First-principles data

ordered Sn$_{0.75}$Ge$_{0.25}$O$_{2}$ (#65) by MACE-MPA-0 (machine-learned potential) -> formation energy -1.79 eV/atom
Pb3HfZrNbO9 (P3m1, #156) by DFT-PBEsol -> formation energy -2.42 eV/atom
ordered PbSi$_{0.5}$Ge$_{1.5}$ (#8) by DFT-r2SCAN (remark: doubtful: it includes the strain energy of another functional's geometry) -> formation energy 0.25 eV/atom
Hf$_{2}$O$_{9}$Pb$_{3}$Zr (#123) by DFT-PBEsol -> formation energy -2.52 eV/atom
C$_{2}$O$_{6}$Sn (#5) by MACE-MPA-0 (machine-learned potential) -> formation energy -1.20 eV/atom
CdZnGe2O6 (R3) by DFT-PBEsol -> formation energy -1.57 eV/atom
AuGaMo$_{2}$ (#123) by revPBE -> formation energy 0.17 eV/atom
CoRuSi$_{4}$ (#166) by DFT-PBEsol -> formation energy -0.45 eV/atom
CoNi$_{2}$PtRu$_{4}$ (#123) by DFT-PBEsol -> formation energy 0.15 eV/atom
Ga3AlSb4 (R3m) by DFT-PBE -> formation energy -0.17 eV/atom
C$_{2}$Hf$_{2}$NZr (#156) by PET-MAD-S 1.6 (machine-learned potential) -> formation energy -1.45 eV/atom
tetragonal K2SnCl6 (P4/mnc) by DFT-PBEsol -> formation energy -1.53 eV/atom [lab value: K2SnCl6 (Fm-3m): formation enthalpy = -1518 kJ/mol (single crystal, 298 K)]
Fe7Co4Ni3 (Pm) by RPBE (remark: doubtful: it includes the strain energy of another functional's geometry) -> formation energy 0.03 eV/atom
SnTe$_{4}$W (#156) by rVV10 -> formation energy 0.16 eV/atom
BiKLaO$_{6}$Zr (#216) by MACE-MPA-0 (machine-learned potential) -> formation energy -2.40 eV/atom
TaNbS5 (I4mm) by DFT-PBEsol -> formation energy -0.49 eV/atom